r2SCAN+rVV10 predicts that hexagonal CaBaAs₂ in P-62m has a second-order elastic constant C11 of 70.3 GPa, a second-order elastic constant C12 of 30.0 GPa, a second-order elastic constant C13 of 29.2 GPa, a second-order elastic constant C33 of 78.1 GPa and a second-order elastic constant C44 of 24.7 GPa.
r2SCAN+U+rVV10 predicts that W4PCl11 in P1 has a second-order elastic constant C44 of 15.6 GPa, a second-order elastic constant C55 of 11.4 GPa, a second-order elastic constant C66 of 12.5 GPa, a second-order elastic constant C14 of -1.6 GPa, a second-order elastic constant C15 of 0.4 GPa and a second-order elastic constant C16 of -1.4 GPa.
r2SCAN gives monoclinic CaAsP in Pm a second-order elastic constant C11 of 93.4 GPa, a second-order elastic constant C12 of 38.3 GPa, a second-order elastic constant C13 of 28.7 GPa, a second-order elastic constant C22 of 137 GPa, a second-order elastic constant C23 of 33.6 GPa and a second-order elastic constant C33 of 83.1 GPa.
r2SCAN predicts that SrZn2Sn2 in C2/m has a second-order elastic constant C46 of -5.2 GPa.
r2SCAN+rVV10 gives Rb2GeSe3 in C2/m (remark: elastically unstable) a second-order elastic constant C44 of 1.0 GPa, a second-order elastic constant C55 of 9.9 GPa, a second-order elastic constant C66 of 1.9 GPa, a second-order elastic constant C15 of 5.2 GPa, a second-order elastic constant C25 of 0.2 GPa and a second-order elastic constant C35 of -1.4 GPa.
r2SCAN gives tetragonal Rh₈Mo in I4/mmm a second-order elastic constant C11 of 517 GPa, a second-order elastic constant C12 of 122 GPa, a second-order elastic constant C13 of 207 GPa, a second-order elastic constant C33 of 442 GPa, a second-order elastic constant C44 of 202 GPa and a second-order elastic constant C66 of 117 GPa.
r2SCAN predicts that SrTa4O11 in P6322 has a second-order elastic constant C11 of 213 GPa, a second-order elastic constant C12 of 206 GPa, a second-order elastic constant C13 of 117 GPa, a second-order elastic constant C33 of 400 GPa and a second-order elastic constant C44 of 96.5 GPa.
r2SCAN gives monoclinic Pd₄TiHf₂As₄ in Pm a second-order elastic constant C44 of 56.8 GPa, a second-order elastic constant C55 of 52.9 GPa, a second-order elastic constant C66 of 69.6 GPa, a second-order elastic constant C15 of 3.2 GPa, a second-order elastic constant C25 of -0.8 GPa and a second-order elastic constant C35 of 5.4 GPa.
r2SCAN predicts that X2-Sc2SiO5 in C2/c has a second-order elastic constant C46 of 10.3 GPa.
r2SCAN predicts that AgOF in P-1 has a second-order elastic constant C24 of 3.0 GPa, a second-order elastic constant C25 of 3.1 GPa, a second-order elastic constant C26 of -1.6 GPa, a second-order elastic constant C34 of 7.9 GPa, a second-order elastic constant C35 of 4.6 GPa and a second-order elastic constant C36 of -0.3 GPa.
r2SCAN+U+rVV10 predicts that monoclinic C₂H₇Cl₂MnNO₂ in C2/c has a second-order elastic constant C44 of 10.2 GPa, a second-order elastic constant C55 of 6.2 GPa, a second-order elastic constant C66 of 4.4 GPa, a second-order elastic constant C15 of -0.6 GPa, a second-order elastic constant C25 of 0.9 GPa and a second-order elastic constant C35 of 2.7 GPa.
r2SCAN gives AgCuSe2 in C2/m a second-order elastic constant C46 of -3.0 GPa.
r2SCAN predicts that Ti5TaSn2 in I4/mmm has a second-order elastic constant C11 of 213 GPa, a second-order elastic constant C12 of 72.4 GPa, a second-order elastic constant C13 of 92.2 GPa, a second-order elastic constant C33 of 210 GPa, a second-order elastic constant C44 of 74.3 GPa and a second-order elastic constant C66 of 5.4 GPa.
r2SCAN predicts that cubic Al₂Ni₆Dy₃ in Im-3m has a second-order elastic constant C11 of 164 GPa, a second-order elastic constant C12 of 83.3 GPa and a second-order elastic constant C44 of 70.3 GPa.
r2SCAN predicts that monoclinic ZnBaB₂O₅ in C2 has a second-order elastic constant C11 of 130 GPa, a second-order elastic constant C12 of 39.7 GPa, a second-order elastic constant C13 of 53.6 GPa, a second-order elastic constant C22 of 160 GPa, a second-order elastic constant C23 of 33.8 GPa and a second-order elastic constant C33 of 59.5 GPa.
r2SCAN+U gives tetragonal CrBa₃O₅ in I4/mcm a second-order elastic constant C11 of 115 GPa, a second-order elastic constant C12 of 45.5 GPa, a second-order elastic constant C13 of 64.1 GPa, a second-order elastic constant C33 of 130 GPa, a second-order elastic constant C44 of 50.6 GPa and a second-order elastic constant C66 of 34.8 GPa.
r2SCAN predicts that VFeRhIr in I-4m2 has a second-order elastic constant C11 of 341 GPa, a second-order elastic constant C12 of 167 GPa, a second-order elastic constant C13 of 202 GPa, a second-order elastic constant C33 of 359 GPa, a second-order elastic constant C44 of 163 GPa and a second-order elastic constant C66 of 177 GPa.
r2SCAN+rVV10 predicts that triclinic Ge₄SeS₃ in P-1 has a second-order elastic constant C45 of 2.0 GPa, a second-order elastic constant C46 of -0.2 GPa and a second-order elastic constant C56 of 0.0 GPa.
r2SCAN+U predicts that orthorhombic Mn₂Co₂MgO₈ in Imm2 has a second-order elastic constant C44 of 92.3 GPa, a second-order elastic constant C55 of 84.0 GPa and a second-order elastic constant C66 of 55.6 GPa.
r2SCAN gives SrCaOTe in P4/nmm a second-order elastic constant C11 of 87.5 GPa, a second-order elastic constant C12 of 80.2 GPa, a second-order elastic constant C13 of 13.6 GPa, a second-order elastic constant C33 of 88.1 GPa, a second-order elastic constant C44 of 17.9 GPa and a second-order elastic constant C66 of 71.4 GPa.
r2SCAN gives Y3Mg3PdCuAg in P-6 a second-order elastic constant C11 of 89.5 GPa, a second-order elastic constant C12 of 43.8 GPa, a second-order elastic constant C13 of 61.3 GPa, a second-order elastic constant C33 of 81.6 GPa and a second-order elastic constant C44 of 33.9 GPa.
r2SCAN+rVV10 predicts that monoclinic MnCa₅Se₆ in C2/m has a second-order elastic constant C44 of 41.8 GPa, a second-order elastic constant C55 of 42.5 GPa, a second-order elastic constant C66 of 35.8 GPa, a second-order elastic constant C15 of -9.0 GPa, a second-order elastic constant C25 of 8.2 GPa and a second-order elastic constant C35 of -0.3 GPa.
r2SCAN predicts that tetragonal Rh₃FeHf₄ in P4/mmm has a second-order elastic constant C11 of 219 GPa, a second-order elastic constant C12 of 163 GPa, a second-order elastic constant C13 of 128 GPa, a second-order elastic constant C33 of 278 GPa, a second-order elastic constant C44 of 56.9 GPa and a second-order elastic constant C66 of 60.1 GPa.
r2SCAN predicts that triclinic CsB₉H₁₄ in P-1 has a second-order elastic constant C45 of -0.5 GPa, a second-order elastic constant C46 of -0.7 GPa and a second-order elastic constant C56 of -0.7 GPa.